Calculated properties

DFT (PBEsol) predicts that a neutral Ge-on-Si antisite (site 4 of 9) in Si9Ge3N16 (P1) (28-atom cell, from the pure elements) has a ΔEf of 2.53 eV.